L12 TiPd<sub>3</sub> (Pm-3m), Ta<sub>Ti</sub> defect, 1 in 8; HSE06 (remark: doubtful); DOS near E<sub>F</sub> (about ±0.4 eV): 0.708 states/eV per atom
Ca<sub>3</sub>Ga<sub>2</sub>Ge<sub>2</sub> (Immm); r2SCAN; computed bandgap: 0.00 eV